Calculated properties

With r2SCAN+rVV10, we obtain for monoclinic KMnNpTe3 in P2_1/m an electron occupation of the 3p subshell per potassium atom of 6.0, a band center ε_3p − E_VBM of occupied K states of -14.55 eV, an electron occupation of the 3d subshell per manganese atom of 5.4, a band center ε_3d − E_VBM of occupied Mn states of -3.72 eV, an electron occupation of the 6d subshell per neptunium atom of 2.1 and an electron occupation of the 5f subshell per neptunium atom of 4.2.